r²SCAN run on ZnPt2RhO6 in Cmmm finished: crystallographic density Dx = 9.78 g/cm3, cohesive energy = 4.39 eV/atom, density of states at the Fermi level = 0.338 per eV per atom
r²SCAN+rVV10 run on nickel(II) chromate in Cmcm finished: crystallographic density Dx = 4.35 g/cm3, E_hull (compound itself excluded from the hull) = -89 meV/atom, cohesive energy = 5.03 eV/atom
r²SCAN run on Na3NiH5 in P4/nmm finished: heat of formation = -0.2 eV/atom
r²SCAN run on HfAl2 in Fd-3m finished: heat of formation = -0.5 eV/atom